formula & space group & functional & remark & result \\
\hline
Na2BaU2S7 & I4/mmm & r2SCAN+rVV10 shifted to the HSE06 gap & - & calculated absorption onset relative to the band gap 0.06 eV; E$_{onset}$ (direct absorption, α = 10/μm) 2.13 eV; linear absorption coefficient (direct transitions, 589 nm) 7.9 per μm; ideal PCE at 0.5 μm absorber thickness (direct transitions only) 22.0 % \\
La4Ge2Te & I-42d & r2SCAN & - & bulk modulus K 47 GPa \\
Ca$_6$(Te$_2$O$_6$)(TeO$_3$)$_2$Br$_4$ & C2/m, monoclinic & r2SCAN & - & energy above the ground-state hull 0.0 meV/atom; cohesive energy per atom 4.55 eV per atom; density ρ 4.45 g/cm3; energy of formation including the spin-orbit interaction -2.198 eV per atom \\
Rb$_2$PaBr$_4$Cl$_2$ & C2/m, monoclinic & r2SCAN+rVV10 & - & spontaneous magnetization 0.038 T \\
VMoAu & C2/m & r2SCAN & - & stiffness coefficient c$_{11}$ 282 GPa; stiffness coefficient c$_{12}$ 147 GPa; stiffness coefficient c$_{13}$ 109 GPa; stiffness coefficient c$_{22}$ 277 GPa; stiffness coefficient c$_{23}$ 111 GPa; stiffness coefficient c$_{33}$ 266 GPa \\
Ba$_2$NdInS$_5$ & Cmc2$_1$, orthorhombic & r2SCAN+rVV10 & - & energy spacing of the two uppermost valence bands 0.00 eV \\
LaPd$_2$SnAs & P4/nmm, tetragonal & r2SCAN & - & average volume per atom 21.4 Å3/atom \\
Y2Ti2O5Te2 & I4/mmm & r2SCAN+rVV10 & metallic, and in good metals electrons carry most of the heat & B/G 1.69; longitudinal wave velocity 4.59 km s⁻¹; transverse acoustic velocity 2.64 km s⁻¹; Debye-averaged speed of sound 2.93 km s⁻¹; Θ$_D$ 334 K; amorphous limit of the lattice thermal conductivity 0.80 W/m·K \\
Ba4Al3Ge5 & P-6m2 & r2SCAN & - & average volume per atom 28.3 Å3/atom \\
Rh$_2$HfGe & I4/mmm, tetragonal & r2SCAN & - & bulk modulus K 210 GPa \\
Tb2FeSi2 & C2/m & r2SCAN & - & Tb-5d N(E$_F$) per eV per Tb atom 0.54; Fe-3d N(E$_F$) per eV per Fe atom 0.72; Si-3p N(E$_F$) per eV per Si atom 0.13 \\
C16H6S6 & P21/c & r2SCAN+rVV10 & - & average Bader volume per C atom 10.6 Å³; average Bader volume per H atom 6.4 Å³; average Bader volume per S atom 24.4 Å³ \\